Al₂AsSb (P4̄m2, tetragonal), (001) biaxial strain, ε = -2.4% by PBEsol → mean atomic volume 25.4 Å3/atom
Ga₂In₂PSbAs₂ (Pm, monoclinic), at the lattice parameters of In₂Al₂PSbAs₂ by HSE03+SOC → calculated band-gap energy 0.27 eV
GeSn₅C₂ (R3m, rhombohedral) by PBEsol → average DOS within approximately ±0.2 eV of the Fermi level 0.329 states/eV per atom
corundum-type V2O3 (R-3c) by r2SCAN (remark: without LO-TO splitting) → top zone-centre optical mode 570 cm^-1
MoHgO₄ (C2/c, monoclinic), +2.4% strain along the [100] axis, no transverse cell relaxation by HSE06 → calculated band-gap energy 3.43 eV
Hg₃Cd₂Te₅ (R3m, rhombohedral), (0001) biaxial strain, ε = -1% by HSE06 → calculated band-gap energy 0.41 eV
RuB (P6̄m2, hexagonal), (112̄0) biaxial strain, ε = +1.2% by PBEsol → mean atomic volume 10.1 Å3/atom
Cd₃BeO₄ (I4̄2m, tetragonal), at the lattice parameters of BeZn₃O₄ by HSE06 → calculated direct band gap 1.892 eV
Hf₂ZrCaO₇ (C2, monoclinic), +2% biaxial strain in (001), no Poisson relaxation by HSE06 → calculated direct band gap 6.157 eV, strain-induced change in total energy 10.95 meV atom⁻¹, mean in-plane stress σ∥ (positive = tensile) 5.476 GPa
InScYN₃ (I4mm, tetragonal) by DSH → calculated direct band gap 1.922 eV
AlZrSc (P4/nmm, tetragonal) by HSE06 (remark: without LO-TO splitting) → top zone-centre optical mode 294 cm^-1
InLiNa₂Br₂Cl₄ (P1, triclinic) by r2SCAN+D3(BJ)-ATM (remark: doubtful) → orientationally averaged effective hole mass (harmonic average) 4.213 m_0
WHf₂Se₂Te₄ (P3m1, trigonal) by r2SCAN+rVV10 → formation enthalpy -0.76 eV/atom
Ga₂In₄AsP₃Sb₂ (P1, triclinic) by PBEsol → calculated band-gap energy 0.00 eV
AlGaP₂ (C2/m, monoclinic), 2 GPa by r2SCAN (remark: without LO-TO splitting) → top zone-centre optical mode 483 cm^-1
ZnPt₂Y (P4/mmm, tetragonal) by N12 → formation enthalpy -0.77 eV/atom